DFT results

Formula  Space group  System  Method  Remark  Formation energy from the elements [eV per atom]  expt.
Ba2H2BrCl3  #6  -  PET-OMat-S (machine-learned potential)  -  -1.98  -
Ca4PTe2Cl  I4/mmm  -  PET-OMAD-S (machine-learned potential)  -  -1.64  -
cadmium zinc oxide CdZn3O4  #160  -  LDA  doubtful: it includes the strain energy of another functional's geometry  -1.54  -
Zn2Cd2Se2TeS  #1  -  r2SCAN  -  -0.75  -
Sr2Ca2Cd2As2SbP  #8  -  vdW-DF-cx  -  -1.02  -
Cs2KRbPt2C4  Cm  -  N12  -  -0.01  -
Cs3K2LiSb2  R-3m  -  PBEsol  -  -0.46  -
chalcopyrite CdGeAs2  I-42d  -  vdW-DF3-opt1  -  -0.04  formation enthalpy = -64.8 kJ/mol
titanium niobium tungsten nitride Ti2NbW3N6  #146  -  HSE06  doubtful: it includes the strain energy of another functional's geometry  -0.83  -
Cs2Sn2Cl5I  #38  -  MACE-MPA-0 (machine-learned potential)  -  -1.50  -
La-Rh-Pd compound LaRh2Pd4  #139  -  r2SCAN  -  -0.41  -
Sb2S2Se  #166  -  r2SCAN+D3(BJ)  -  -0.28  -
Fe-Co-Zn compound FeCo2Zn  #225  -  PBEsol  -  -0.04  -
Ag2ZnGeS4  #7  -  PET-OMat-S (machine-learned potential)  -  -0.40  Ag2ZnGeS4 (phase not stated): formation enthalpy = -448.9 kJ/mol (298.15 K, from equilibrium with GeS, Ge and ZnS, extrapolated from about 500 K, EMF of galvanic cells)
W-Ir compound WIr2  #63  -  MS2  doubtful: it includes the strain energy of another functional's geometry  -0.30  -
VNO  #14  -  r2SCAN  doubtful: it includes the strain energy of another functional's geometry  -1.48  -
V-W compound V2W  #164  -  HSE06  doubtful: it includes the strain energy of another functional's geometry  -0.06  -
Nb-Rh-Co compound NbRhCo4  #216  -  HSE06  -  -0.22  -
NaCO3  #167  -  PBEsol  -  -1.38  -
HfPbGe2O8  Pmmm  -  PBEsol  -  -1.88  -
CuAgAl2O4  P-3m1  2 + 2 superlattice  PBEsol  -  -2.11  -
Ga2Al2PSb3  #8  -  HSE06  -  -0.31  -
In3Al3N2As4  P3m1  -  revTPSS  doubtful: it includes the strain energy of another functional's geometry  -0.16  -
orthorhombic copper metagermanate  -  -  r2SCAN+D3(BJ)  not the ground state  -1.36  -